r2SCAN+rVV10 run on Q³ α-cristobalite SiO₂(101) surface (4.9 SiOH nm⁻²), band of the Si-O stretch of O bonded to Hf and Si (mixed with the Hf-O stretch of O bonded to Hf and Si; motion of the slab's own bonds; one mode per cell) at the reacting site after the step O-HfCl3* + HCOOH → O-HfCl2(O2CH)* + HCl (earlier: HfCl4 binds at O-H and loses Cl as HCl), slab model with a cell area of 1.6 nm² (remark: such values missed their lab check in r2SCAN+rVV10; the product may have lower forms) finished: harmonic wavenumber = 1030 cm-1, harmonic wavenumber with D in place of H = 1031 cm-1